First-principles data

## tetragonal Co4Ba3Si16 (I4/mmm)
r²SCAN results
elastic stiffness constant C11: 153 GPa
elastic stiffness constant C12: 68.4 GPa
elastic stiffness constant C13: 86.5 GPa
elastic stiffness constant C33: 123 GPa
elastic stiffness constant C44: 6.7 GPa
elastic stiffness constant C66: 63.5 GPa

## monoclinic La6As5F (C2/m)
r2SCAN+rVV10 results
elastic stiffness constant C11: 115 GPa
elastic stiffness constant C12: 35.8 GPa
elastic stiffness constant C13: 47.1 GPa
elastic stiffness constant C22: 115 GPa
elastic stiffness constant C23: 47.3 GPa
elastic stiffness constant C33: 104 GPa

## α-VO(TeO3) (P21/c)
r2SCAN+U results
elastic stiffness constant C46: 5.7 GPa

## orthorhombic Al5Cu5Sc2 (Pmmm)
r²SCAN results
elastic stiffness constant C44: 75.1 GPa
elastic stiffness constant C55: 86.1 GPa
elastic stiffness constant C66: 80.7 GPa

## triclinic Y3La3Ca (P-1)
r²SCAN results
elastic stiffness constant C44: 22.0 GPa
elastic stiffness constant C55: 16.6 GPa
elastic stiffness constant C66: 16.3 GPa
elastic stiffness constant C14: 4.6 GPa
elastic stiffness constant C15: 0.5 GPa
elastic stiffness constant C16: 0.2 GPa

## β-silver aluminate
r²SCAN results
elastic stiffness constant C11: 138 GPa
elastic stiffness constant C12: 93.9 GPa
elastic stiffness constant C13: 95.5 GPa
elastic stiffness constant C22: 187 GPa
elastic stiffness constant C23: 115 GPa
elastic stiffness constant C33: 190 GPa

## monoclinic TiBa2S4 (P2_1/c)
r2SCAN+rVV10 results
elastic stiffness constant C44: 21.5 GPa
elastic stiffness constant C55: 12.5 GPa
elastic stiffness constant C66: 22.3 GPa
elastic stiffness constant C15: -9.1 GPa
elastic stiffness constant C25: 1.7 GPa
elastic stiffness constant C35: 0.9 GPa

## Re2O4Cl5 (P1)
r2SCAN+rVV10 results
elastic stiffness constant C44: 9.2 GPa
elastic stiffness constant C55: 7.5 GPa
elastic stiffness constant C66: 5.1 GPa
elastic stiffness constant C14: -0.4 GPa
elastic stiffness constant C15: 2.5 GPa
elastic stiffness constant C16: 0.9 GPa

## monoclinic Ba3H2As4O14 (C2/c)
r²SCAN results
elastic stiffness constant C44: 16.5 GPa
elastic stiffness constant C55: 20.0 GPa
elastic stiffness constant C66: 33.5 GPa
elastic stiffness constant C15: 0.0 GPa
elastic stiffness constant C25: 2.6 GPa
elastic stiffness constant C35: -3.3 GPa

## monoclinic Ca2LiSiN3 (P2_1/c)
r²SCAN results
elastic stiffness constant C44: 72.3 GPa
elastic stiffness constant C55: 59.3 GPa
elastic stiffness constant C66: 38.7 GPa
elastic stiffness constant C15: -22.8 GPa
elastic stiffness constant C25: -15.7 GPa
elastic stiffness constant C35: 0.8 GPa

## orthorhombic Ir5Mn (Amm2)
r²SCAN results
elastic stiffness constant C44: 173 GPa
elastic stiffness constant C55: 87.4 GPa
elastic stiffness constant C66: 112 GPa

## monoclinic NbAg2F8 (C2/m)
r2SCAN+rVV10 results
elastic stiffness constant C11: 88.6 GPa
elastic stiffness constant C12: 20.1 GPa
elastic stiffness constant C13: 50.6 GPa
elastic stiffness constant C22: 75.1 GPa
elastic stiffness constant C23: 11.5 GPa
elastic stiffness constant C33: 114 GPa

## Cs2Mo7O22 (C2/c)
r²SCAN results
elastic stiffness constant C46: 9.2 GPa

## orthorhombic PtBaO2 (Cmcm)
r²SCAN results
remark: elastically unstable
elastic stiffness constant C44: 12.4 GPa
elastic stiffness constant C55: -23.8 GPa
elastic stiffness constant C66: 38.3 GPa

## Ta2PdS5 (C2/m)
r²SCAN results
elastic stiffness constant C44: 21.5 GPa
elastic stiffness constant C55: 2.1 GPa
elastic stiffness constant C66: 29.5 GPa
elastic stiffness constant C15: -1.6 GPa
elastic stiffness constant C25: 0.0 GPa
elastic stiffness constant C35: 4.1 GPa

## LaNi4P12 (Im-3)
r²SCAN results
elastic stiffness constant C11: 230 GPa
elastic stiffness constant C12: 74.1 GPa
elastic stiffness constant C44: 77.7 GPa

## rhombohedral KClF6 (R-3)
r²SCAN results
elastic stiffness constant C15: -0.6 GPa

## C16H22CdN4O8 (P-1)
r2SCAN+rVV10 results
elastic stiffness constant C11: 40.9 GPa
elastic stiffness constant C12: 16.2 GPa
elastic stiffness constant C13: 8.4 GPa
elastic stiffness constant C22: 62.2 GPa
elastic stiffness constant C23: 22.1 GPa
elastic stiffness constant C33: 38.3 GPa

## Ba2Ag5BiS6 (C2/m)
r²SCAN results
elastic stiffness constant C44: 13.1 GPa
elastic stiffness constant C55: 21.9 GPa
elastic stiffness constant C66: 27.8 GPa
elastic stiffness constant C15: 6.4 GPa
elastic stiffness constant C25: -2.1 GPa
elastic stiffness constant C35: 13.9 GPa

## tetragonal NbHfN (P4/nmm)
r²SCAN results
elastic stiffness constant C11: 354 GPa
elastic stiffness constant C12: 127 GPa
elastic stiffness constant C13: 155 GPa
elastic stiffness constant C33: 410 GPa
elastic stiffness constant C44: 116 GPa
elastic stiffness constant C66: 137 GPa

## triclinic C8H8Ag2N6O11Zn (P-1)
r2SCAN+rVV10 results
elastic stiffness constant C45: 2.2 GPa
elastic stiffness constant C46: 3.0 GPa
elastic stiffness constant C56: -0.5 GPa

## orthorhombic Ag2Mg (Cmcm)
r²SCAN results
elastic stiffness constant C11: 106 GPa
elastic stiffness constant C12: 86.2 GPa
elastic stiffness constant C13: 53.4 GPa
elastic stiffness constant C22: 119 GPa
elastic stiffness constant C23: 40.1 GPa
elastic stiffness constant C33: 146 GPa

## CsAuTe (Pmma)
r2SCAN+rVV10 results
elastic stiffness constant C44: 5.6 GPa
elastic stiffness constant C55: 13.2 GPa
elastic stiffness constant C66: 10.9 GPa

## monoclinic CrMnS4 (C2/m)
r2SCAN+rVV10 results
elastic stiffness constant C11: 54.9 GPa
elastic stiffness constant C12: 38.1 GPa
elastic stiffness constant C13: 36.5 GPa
elastic stiffness constant C22: 132 GPa
elastic stiffness constant C23: 29.6 GPa
elastic stiffness constant C33: 113 GPa

## monoclinic Pt2GeBi3 (Pm)
r2SCAN+rVV10 results
elastic stiffness constant C44: 29.2 GPa
elastic stiffness constant C55: 58.5 GPa
elastic stiffness constant C66: 45.5 GPa
elastic stiffness constant C15: -5.3 GPa
elastic stiffness constant C25: 3.1 GPa
elastic stiffness constant C35: -8.0 GPa

## orthorhombic Ba2Sb2As (Immm)
r2SCAN+rVV10 results
elastic stiffness constant C11: 53.8 GPa
elastic stiffness constant C12: 33.9 GPa
elastic stiffness constant C13: 27.9 GPa
elastic stiffness constant C22: 66.2 GPa
elastic stiffness constant C23: 19.3 GPa
elastic stiffness constant C33: 102 GPa

## rhombohedral WIn6O12 (R-3)
r²SCAN results
elastic stiffness constant C11: 252 GPa
elastic stiffness constant C12: 132 GPa
elastic stiffness constant C13: 128 GPa
elastic stiffness constant C33: 291 GPa
elastic stiffness constant C44: 81.7 GPa
elastic stiffness constant C14: -15.6 GPa

## tetragonal Al2Ru3Hf (P4/mmm)
r²SCAN results
elastic stiffness constant C11: 366 GPa
elastic stiffness constant C12: 133 GPa
elastic stiffness constant C13: 134 GPa
elastic stiffness constant C33: 385 GPa
elastic stiffness constant C44: 90.1 GPa
elastic stiffness constant C66: 115 GPa

## tetragonal Pd4Ti3As4 (I-42m)
r²SCAN results
elastic stiffness constant C11: 149 GPa
elastic stiffness constant C12: 119 GPa
elastic stiffness constant C13: 115 GPa
elastic stiffness constant C33: 152 GPa
elastic stiffness constant C44: 48.5 GPa
elastic stiffness constant C66: 55.9 GPa

## LiCo(SO4)(OH) (P21/c)
r2SCAN+U results
elastic stiffness constant C46: 3.1 GPa

## orthorhombic ordered Mg2.5Zn0.5N2 (Pmmn)
r²SCAN results
elastic stiffness constant C11: 245 GPa
elastic stiffness constant C12: 65.5 GPa
elastic stiffness constant C13: 56.7 GPa
elastic stiffness constant C22: 223 GPa
elastic stiffness constant C23: 57.6 GPa
elastic stiffness constant C33: 280 GPa

## monoclinic Pt2Mg3Si4 (C2/m)
r²SCAN results
elastic stiffness constant C11: 183 GPa
elastic stiffness constant C12: 69.0 GPa
elastic stiffness constant C13: 91.8 GPa
elastic stiffness constant C22: 198 GPa
elastic stiffness constant C23: 88.1 GPa
elastic stiffness constant C33: 122 GPa